{"formula": "monoclinic Ga2Al3AsSb4", "sg": "#8", "case": "+1% uniaxial strain along [010]", "xc": "r2SCAN meta-GGA", "harmonic mean of the directional hole effective masses [m0]": 0.162, "E(ε) − E(0) [meV/atom]": 0.752, "applied uniaxial stress (σ > 0 for tension) [GPa]": 0.880}